Simulation summary

formula	space group	case	functional	remark	lattice thermal conductivity κL (300 K, 1e17 defects/cm³) [W/m·K]	lattice thermal conductivity at 300 K for a defect concentration of 1 × 10¹⁸ cm⁻³ [W/m·K]	κph (T = 300 K, n_def = 1 × 10¹⁹ cm⁻³) [W/m·K]	κ_latt(300 K) at a defect concentration of 1×10²⁰ cm⁻³ [W/m·K]
4H-SiC	P63mc	Ge on C's site, 4H polytype, hexagonal (h) C site, charge +2, 2 unpaired electrons, no free-carrier scattering, averaged over directions	HSE06 (partly with r²SCAN force constants) + T-matrix and Boltzmann transport	the same calculation in r2SCAN missed its lab check on dopants that give free carriers; the defect's scattering is probably a little low; leaves out scattering by the defect's spin or reorientation; rough, as its electronic state depends on the k-points; the force constants are rough	458	392	229	76.2